Formula & Symmetry & experimental value & Functional & Remark & Formation energy [eV per atom] \\
\hline
FrBaF3 & R3c & - & r2SCAN+SOC & - & -3.57 \\
SnPb4Se4Te & #160 & - & r2SCAN & doubtful: it includes the strain energy of another functional's geometry & -0.59 \\
SrCdWMoO8 & #82 & - & LDA & doubtful: it includes the strain energy of another functional's geometry & -2.50 \\
MgAuSb & F-43m & - & WC & doubtful: it includes the strain energy of another functional's geometry & -0.45 \\
ScZr3 & #123 & - & HSE06 & - & 0.07 \\
Hf2CoCuGe2 & P3m1 & - & r2SCAN-L & - & -0.54 \\
W2RuNi & Pmm2 & - & RPA@r2SCAN & - & 0.09 \\
Cu3AsSeS3 & R3m & - & PBEsol & - & -0.21 \\
HfSe5 & #63 & - & LDA & doubtful: it includes the strain energy of another functional's geometry & -0.68 \\
Cs2PtP2 & Cmcm & - & r2SCAN & - & -0.69 \\
PbGeSi4 & #156 & - & PET-OMAD-S (machine-learned potential) & - & 0.22 \\
Sr2TiGaN & #123 & - & LDA & - & -0.78 \\
ZnBr2 & P-3m1 & ZnBr2 (I41/acd): formation enthalpy -328 kJ/mol, or -1.13 eV/atom (298 K) & rVV10 & - & -1.07 \\
CuAl3As2Se2 & #115 & - & PET-OMat-S (machine-learned potential) & - & -0.55 \\
La3Zn2Ga & #123 & - & r2SCAN+SOC & - & -0.42 \\
CaSiPAs & #24 & - & r2SCAN+D3(BJ) & - & -0.76 \\